| crystal | symmetry | method | bulk modulus [GPa] |
|---|---|---|---|
| orthorhombic Zr₃Nb₂Pt | Cmmm, orthorhombic | SevenNet-l3i5 (machine-learned potential) | 130 |
| tetragonal In₂GaBP₄ | I4̄2m, tetragonal | r2SCAN | 88 |